DFT results

## Fe2PtNi (Pmmm), (010) plane strained biaxially by -0.8%
WC results
computed band gap: 0.00 eV